reaction SiH4* + Cl* → SiH3* + HCl* on Si-terminated MnP-type RhSi(011) (axes b < a < c) precovered with 8.8 Cl per nm², 1.58 nm² of surface per periodic cell by optB88-vdW//rev-vdW-DF2 (remark: the same calculation in rev-vdW-DF2 missed its lab check on clean surfaces' barriers; DFT didn't follow the whole path) => barrier height from the separately adsorbed reactants 1.21 eV, Ea,rev (from separately adsorbed products) 1.41 eV
aluminum nitride (AlN), Pt_Al, charge -2, spin 1/2, about C1 symmetry, nucleus: Al with 4 N at 1.82 to 1.90 Å, 3.02 Å from the atom with the most spin by hybrid DFT (HSE06) (remark: the isotropic part lacks core polarization) => ²⁷Al principal hyperfine constant Aii (smallest in magnitude) 10.8 MHz, aluminum-27 A-tensor principal value ranked second by magnitude 11.3 MHz, largest-magnitude principal component of A(²⁷Al) 15.5 MHz